With HSE06 on r²SCAN geometries, we obtain for the prismatic-plane stacking fault on (11-20) in InP (P6_3mc) (1/2[1-101] translation across the fault plane) (remark: not checked against measurements) a planar fault energy of 386 mJ/m².

Calculations on a Zn atom (bonded to 4 O at 1.92 to 2.32 Å) in amorphous gallium-zinc oxide (1:1 Ga:Zn) (pristine structure from quench run 2) with LAK on r²SCAN geometries (remark: such values missed their lab check; a learned potential made the glass) yield an electric quadrupole interaction constant C_Q(⁶⁷Zn) of 38.3 MHz.